First-principles data

transition-state theory on optB88-vdW//r²SCAN+rVV10 (no better than guessing on published processes) gives the initial uptake of tricarbonyl(trimethylenemethane)ruthenium after the inhibitor butanal (100 Pa; a full layer wherever it stays) on amorphous Si3N4 with 4.3 NH2 and 4.3 NH per nm² versus amorphous SiO2 with 4.1 OH per nm² (precursor at 10 Pa) (remark: r2SCAN+rVV10 missed its lab check on sticking probabilities; first steps on ideal surfaces, not a film's selectivity; one patch of a glass that a learned potential made; the limits are for a further step that takes 1 s or no time; the reference surface relaxed to a lower form; the slab has a lower form; this approach missed its lab check on selectivity) a lower bound on log10 of the Si₃N₄:SiO₂ uptake-rate ratio at 150 °C of -7.1, a lower bound on log10 of the Si₃N₄:SiO₂ uptake-rate ratio at 250 °C of -7.1, a lower bound on log10 of the Si₃N₄:SiO₂ uptake-rate ratio at 350 °C of -5.7, an upper limit of log10 of the uptake rate on Si₃N₄ over that on SiO₂ at 150 °C of -2.3, an upper limit of log10 of the uptake rate on Si₃N₄ over that on SiO₂ at 250 °C of 0.5 and an upper limit of log10 of the uptake rate on Si₃N₄ over that on SiO₂ at 350 °C of 2.6.